First-principles data

Task: estimate the RPBE//rev-vdW-DF2 result for the MoO₂Br₂/Mo(111) adsorption system (remark: the same calculation in rev-vdW-DF2 missed its lab check on binding energies).
Answer: harmonic free energy of adsorption at 10 Pa and 200 °C -3.08 eV, harmonic free energy of adsorption at 10 Pa and 300 °C -2.78 eV and harmonic free energy of adsorption at 10 Pa and 400 °C -2.49 eV